DFT results

We ran PBEsol on C at the asymmetric 31° grain boundary (-5 -3 4)/(-3 2 1) in θ-CuAl2 (lowest arrangement found, 3.63 solute atoms per nm²) (remark: not checked against measurements; the solute changed the boundary's structure; a lower structure may exist) and found that its segregation energy from its most stable site in bulk CuAl2 (negative if bound) (mean per solute atom) is -0.60 eV.